DFT results

NiO (R-3m), +3% biaxial strain in the (11-20) plane, other dimensions held by rigid-ion Morse (force field) → energy relative to the unstrained structure 21.78 meV per atom, half-trace of the in-plane stress tensor (compression negative) 11.72 GPa
FeWSn2 (P21), +2.4% biaxial strain in the (010) plane, other dimensions held by PBE (remark: doubtful) → energy relative to the unstrained structure 15.27 meV per atom
rhombohedral Ag1 Li1 Nb2 O6 (No. 155), +2% strain along [0001], no Poisson relaxation by PET-OMat-S (machine-learned potential) → energy relative to the unstrained structure 3.387 meV per atom, uniaxial stress (+ tensile, − compressive) 4.573 GPa
tetragonal K1 La1 O6 Ru2 (No. 123), under +2.25% shear between [100] and [001] by MACE-MPA-0 (machine-learned potential) → energy relative to the unstrained structure 1.238 meV per atom, stress in shear 1.382 GPa
Na3PaF8 (I4/mmm), +2.4% uniaxial strain along [001] by r2SCAN → energy relative to the unstrained structure 2.165 meV per atom, uniaxial stress (+ tensile, − compressive) 2.151 GPa
zinc-blende ZnS, (001) in-plane biaxial strain of +0.5% by PBEsol → energy relative to the unstrained structure 0.181 meV per atom, half-trace of the in-plane stress tensor (compression negative) 0.460 GPa
Bi1 Nb1 Se4, sheet, uniaxial strain εyy = -1.5%, y in-plane and ⊥ shortest lattice vector by SevenNet-l3i5 (machine-learned potential) → energy relative to the unstrained structure 1.140 meV per atom, uniaxial stress (tension positive) -0.537 N/m
A15 V3Pt, uniaxial strain ε = +2% along [001] by PET-OMat-S (machine-learned potential) → energy relative to the unstrained structure 5.131 meV per atom, uniaxial stress (+ tensile, − compressive) 5.857 GPa
MgZnSe2 (P3m1), +0.75% uniaxial strain along [0001] by PBE → energy relative to the unstrained structure 0.175 meV per atom, uniaxial stress (+ tensile, − compressive) 0.455 GPa
enargite-type Cu3PSe4, (100) in-plane biaxial strain of +1% by PET-OMAD-S (machine-learned potential) → energy relative to the unstrained structure 1.479 meV per atom, half-trace of the in-plane stress tensor (compression negative) 1.163 GPa
Mo2STe3 (Imm2), +1% biaxial strain in the (010) plane, other dimensions held by optB88-vdW → energy relative to the unstrained structure 2.620 meV per atom, half-trace of the in-plane stress tensor (compression negative) 1.617 GPa
tetragonal ordered Ba0.5Ca0.5TiO3 (No. 123), uniaxial strain ε = +2% along [001] by PBEsol → energy relative to the unstrained structure 3.994 meV per atom, uniaxial stress (+ tensile, − compressive) 5.249 GPa
rhombohedral Mn1 Nb1 (No. 166), under +1.5% shear between [1-100] and [0001] by PET-MAD-S 1.6 (machine-learned potential) → energy relative to the unstrained structure 0.506 meV per atom, stress in shear 0.649 GPa
monoclinic Ba1 I1 P1 (No. 9), +2.4% biaxial strain in (100), no Poisson relaxation by SevenNet-l3i5 (machine-learned potential) → energy relative to the unstrained structure 6.114 meV per atom, half-trace of the in-plane stress tensor (compression negative) 0.935 GPa
monoclinic ordered Sn0.25Ge0.125Si0.625 (No. 8), uniaxial strain ε = +2.4% along [001] by GFN1-xTB (tight binding) → energy relative to the unstrained structure 2.819 meV per atom, uniaxial stress (+ tensile, − compressive) 1.608 GPa
monoclinic ordered Hf0.5Zr0.5Cl4 (No. 3), +2% biaxial strain in (100), no Poisson relaxation by LDA → energy relative to the unstrained structure 2.343 meV per atom, half-trace of the in-plane stress tensor (compression negative) 0.692 GPa